DFT results

An O atom (bonded to 3 Zr at 2.12 to 2.26 Å; 4.5 Å from the defect's centre; 3.6 Å into the amorphous ZrO2 from the other interface) at an O vacancy (charge +2; 4.1 Å into the amorphous ZrO2 from the interface) in a stack of amorphous ZrO2 on an amorphous Al2O3 substrate was studied in r²SCAN ΔSCF on HSE06 geometries (remark: atoms' shifts narrowly missed their lab check; one small model of the interface; includes a wider rearrangement of the stack), where its O 1s core-level shift (CLS) referenced to the same atom in the defect-free cell equals 0.35 eV. V(P)–Cd(Ga) in GaP (gallium monophosphide) (charge +2, atom: P with 3 Ga at 2.32 to 2.36 Å and 1 Cd at 2.45 Å, 2.4 Å from the defect) was studied in HSE06 ΔSCF on r²SCAN geometries (remark: such values missed their lab check, which had only other elements; one k-point can split like atoms by about 0.3 eV), where its P 2p core-level shift relative to the perfect crystal equals 0.16 eV. Within LAK ΔSCF on r²SCAN geometries, an In atom (with a share of the trapped electrons; neighbours O at 2.15, 2.16, 2.19 and 2.27 Å; nearest metal Ga at 2.65 Å; 1.77 Å from the defect) at an O vacancy holding one H (charge -1; as H on metal; the missing O was bonded to 1 In and 2 Ga; nearest metals Ga at 1.7 Å, In at 1.8 Å, Ga at 2.2 Å, Ga at 3.2 Å and Ga at 3.3 Å) in amorphous oxide of In and Ga in the atomic ratio 1:5 (remark: not checked against measurements; a learned potential made the glass; metals trap two of the electrons, and in HSE06 such forms are almost never as stable as charge +1; without the cell's charged background, about 0.2 eV higher per unit of positive charge) is found to have an E_B(In 3d) − ⟨E_B(In 3d, defect-free film)⟩ of -0.36 eV. Cr_Si at the 60° perfect dislocation in Si (elemental silicon) [Fd-3m] (Burgers vector 1/2⟨110⟩, line along ⟨110⟩, glide plane (111), core structure: glide set, with a 5/7 ring and its core atoms paired along the line, one defect per 15.4 Å of line) was studied in r²SCAN, where its nearest-neighbor distance of Cr in bulk, q = 0 equals 2.41 angstrom, its Löwdin partial charge of Cr in the bulk for the 0 charge state equals 0.72 e, its Hirshfeld moment on the Cr atom in the bulk crystal (q = 0) equals 2.75 μB and its defect-induced volume change upon relaxation in the bulk, charge 0 equals 3.4 Å³. P(Al) in AlN (aluminium nitride) (total magnetization (μB): 1 for q = +1, 0 for q = 0, metastable minimum for q = 0) was studied in HSE06 (remark: one charge is never the lowest (negative U); such energies were too low in their lab check), where its vertical absorption energy for exciting an electron from the defect at charge 0 to the conduction band equals 4.17 eV and its vertical luminescence energy for valence-band hole capture, initial defect charge 0 equals 1.42 eV. Within r²SCAN, an O atom (bonded to 3 In; to 4 In without the defect; 2.21 Å from the defect) at an O vacancy (charge +2; the missing O was bonded to 1 In, 1 Ga and 1 Zn; nearest metals In at 2.1 Å, Ga at 2.1 Å, Zn at 2.4 Å, In at 3.2 Å and Ga at 3.3 Å) in amorphous In-Ga-Zn oxide (In:Ga:Zn = 3:1:1) (remark: such values missed their lab check; a learned potential made the glass) is found to have a ¹⁷O QCC (C_Q) of 5.36 MHz and a quadrupole asymmetry parameter η of 0.61. Sc-doped layered hexagonal Zn0.67Mg0.33O with charge-compensating cation vacancies (Sc on 12.5%, vacancies on 6.25% of cation sites), layers held flat (fully relaxed, single Zn23Mg16Sc6O48 SQS) was studied in r²SCAN+rVV10, where its ECN(Zn) equals 4.5, its mean bond length around Zn equals 2.031 angstrom, its ECN(Mg) equals 4.6, its mean bond length around Mg equals 2.025 angstrom, its ECN(Sc) equals 4.7 and its mean bond length around Sc equals 2.036 angstrom. C on S's site in free-standing monolayer MoS2 (2H) under 4% biaxial tension was studied in HSE06 (remark: not checked against measurements), where its formation energy when neutral (from graphite and α-S) equals 3.86 eV. Within LAK ΔSCF on r²SCAN geometries, an added Nb atom (bonded to 4 O at 1.80 to 1.98 Å; 2.5 Å into the amorphous SiO2 from the electrode's outer plane) at Nb on Si's site (2.5 Å into the amorphous SiO2 from the electrode's outer plane) in a stack of Ru(0001)/a-SiO2/Ru(0001) MIM structure with 1.1 added oxygen atoms per nm² (remark: atoms' shifts narrowly missed their lab check; one small model of the interface; a final state screened by an electron from the metal, up to 1 eV under the poorly screened one; the oxide's binding energies are probably too high) is found to have an offset of the solid's Fermi-referenced Nb 3d binding energy from the vacuum-referenced Nb 3d ionization energy of gaseous NbF5 of -11.78 eV. Within HSE06 ΔSCF on r²SCAN+rVV10 geometries, a surface C atom (bonded to 3 Si, and to Si of the adsorbate; 0.1 Å above the adsorbate-free surface's top heavy atom) beside reacted SiCl4 (split into Cl3Si (on C and Si) and Cl (on Si)) on bare 4H-SiC(11-20) (coverage 0.93 per nm²) (remark: its lab check passed, but had no case like this; other products may be lower) is found to have a C 1s binding energy (referenced to the vacuum level of the adsorbate-free surface, calibrated to one measured line) of 289.13 eV and a C 1s relative binding energy (substrate line set to zero) of 1.23 eV. Within PBEsol on r²SCAN geometries, Nb migration by the vacancy mechanism in NiAl [Pm-3m] (on Ni's site, paired with a vacancy of Ni) (remark: the same calculation in r2SCAN missed its lab check; an upper bound) is found to have a Q at fixed vacancy concentration of 2.51 eV. A C atom (bonded to N and 3 C; one of 2 alike) of intact adsorbed Mo(NtBu)2(NMe2)2 on a-SiO2 (4.1 F/nm²) (adsorbed at an areal density of 0.69/nm²) was studied in r²SCAN ΔSCF on r²SCAN+rVV10 geometries (remark: its lab check passed, but had no case like this; one small patch, and a learned potential made the glass; the surface is metastable, as it has a lower form), where its C 1s binding energy (referenced to the vacuum level of the adsorbate-free surface, calibrated to one measured line) equals 291.77 eV.